1. Sr2Pd2SbAs (C2/m, No. 12): r2SCAN meta-GGA mean interatomic distance between antimony and its 3 nearest neighbouring atoms 2.619 Å, mean interatomic distance between arsenic and its 3 nearest neighbouring atoms 2.468 Å
2. Ga2B2N2SbAs (Cm, No. 8): r2SCAN meta-GGA mean interatomic distance between antimony and its 3 nearest neighbouring atoms 2.208 Å, mean interatomic distance between arsenic and its 3 nearest neighbouring atoms 2.079 Å
3. KNaLi2Be4Sb4 (C2/m, No. 12): GGA-PBEsol mean interatomic distance between antimony and its 3 nearest neighbouring atoms 2.484 Å